We ran r²SCAN molecular dynamics on the recoil ejection of Cl from the surface of H-passivated Si(111) (initially one H per top-layer Si) with HCl added at a coverage of 1.7 nm⁻² (Cl recoil perpendicular to and away from the surface, site 0.26 Å below the outermost atom, 1 Cl–Si surface bond, cell area 1.15 nm², 0 K) (remark: this method missed its lab check on differences between elements' cohesive energies; from the kinematics of one elastic head-on hit from behind, so not a sputtering threshold) and found that its lowest helium-ion bombardment energy capable of producing the threshold recoil is 13.1 eV, its lowest neon-ion bombardment energy capable of producing the threshold recoil is 5.18 eV, its lowest argon-ion bombardment energy capable of producing the threshold recoil is 4.81 eV, its lowest krypton-ion bombardment energy capable of producing the threshold recoil is 5.73 eV, its lowest xenon-ion bombardment energy capable of producing the threshold recoil is 7.15 eV and its minimum electron kinetic energy needed to reach the recoil threshold is 72.3 keV.

When the recoil ejection of H from the surface of α-quartz SiO2(0001) with 9.7 geminal silanols per nm² (topmost H, bonded to 1 surface O atom, initial velocity along the outward normal, 1.44 nm² supercell, T = 0 K) is calculated with r²SCAN molecular dynamics (remark: not checked against measurements; from the kinematics of one elastic head-on hit from behind, so not a sputtering threshold), the lowest helium-ion bombardment energy capable of producing the threshold recoil is 11.3 eV, the lowest neon-ion bombardment energy capable of producing the threshold recoil is 40.2 eV, the lowest argon-ion bombardment energy capable of producing the threshold recoil is 75.8 eV, the lowest krypton-ion bombardment energy capable of producing the threshold recoil is 155 eV, the lowest xenon-ion bombardment energy capable of producing the threshold recoil is 241 eV and the minimum electron kinetic energy needed to reach the recoil threshold is 3.34 keV.

We ran r²SCAN molecular dynamics on the recoil ejection of O from the surface of surface obtained by adding 7.1 O atoms per nm² to bare W(110) (oxygen at the very top of the slab, attached through 3 O–W bonds, recoiling perpendicularly outward, 0 K, 0.85 nm² cell) (remark: this method missed its lab check on differences between elements' cohesive energies; from the kinematics of one elastic head-on hit from behind, so not a sputtering threshold) and found that its lowest helium-ion bombardment energy capable of producing the threshold recoil is 11.8 eV, its lowest neon-ion bombardment energy capable of producing the threshold recoil is 7.64 eV, its lowest argon-ion bombardment energy capable of producing the threshold recoil is 9.23 eV, its lowest krypton-ion bombardment energy capable of producing the threshold recoil is 14.0 eV, its lowest xenon-ion bombardment energy capable of producing the threshold recoil is 19.5 eV and its minimum electron kinetic energy needed to reach the recoil threshold is 52.3 keV.

We ran r²SCAN molecular dynamics on the recoil ejection of O from the surface of bare amorphous HfO2 (oxygen at the very top of the slab, attached through 2 O–Hf bonds, recoiling perpendicularly outward, 0 K, 1.19 nm² cell) (remark: not checked against measurements; a learned potential made the glass; from the kinematics of one elastic head-on hit from behind, so not a sputtering threshold) and found that its lowest helium-ion bombardment energy capable of producing the threshold recoil is 15.9 eV, its lowest neon-ion bombardment energy capable of producing the threshold recoil is 10.3 eV, its lowest argon-ion bombardment energy capable of producing the threshold recoil is 12.5 eV, its lowest krypton-ion bombardment energy capable of producing the threshold recoil is 18.9 eV, its lowest xenon-ion bombardment energy capable of producing the threshold recoil is 26.3 eV and its minimum electron kinetic energy needed to reach the recoil threshold is 69.5 keV.